Simulation summary

| compound | symmetry | method | ΔH<sub>f</sub> [eV atom⁻¹] |
|---|---|---|---|
| GaO<sub>3</sub>Si | P4<sub>3</sub>2<sub>1</sub>2 | r2SCAN | -2.3 |